Simulation summary

According to rev-vdW-DF2 on r2SCAN+rVV10 geometries, a single CO molecule on free-standing graphene with a 6-atom ring vacancy (in its physisorption well) (remark: the molecule can also react with the sheet) has a m_opp,max within the PAW sphere of 0.52 μ_B and a largest site-projected magnetic moment, absolute value within its PAW sphere of 0.52 μ_B.